DFT results

* Ag₂PbSiO₄ (Pmmm): SevenNet-0 (machine-learned potential) (remark: doubtful: it includes the strain energy of another functional's geometry) formation enthalpy -0.83 eV per atom
* ordered ZnS₀.₅Se₀.₅ (P4/nmm): PET-MAD-S 1.6 (machine-learned potential) formation enthalpy -0.62 eV per atom
* Y2PbTiO6 (R32): PBE (remark: doubtful: it includes the strain energy of another functional's geometry) formation enthalpy -2.65 eV per atom
* ZrPd5 (F-43m): PBE formation enthalpy -0.42 eV per atom
* ScAl2BN4 (P3m1): PET-MAD-S 1.6 (machine-learned potential) formation enthalpy -1.25 eV per atom
* In₄GaAlAs₅P (Cm): PET-OMat-S (machine-learned potential) formation enthalpy -0.28 eV per atom
* Mg₂HgIn₂Bi (Pm): PBEsol formation enthalpy -0.11 eV per atom
* ordered Sc₀.₅Ga₀.₅N (C2): PW91 (remark: doubtful: it includes the strain energy of another functional's geometry) formation enthalpy -0.95 eV per atom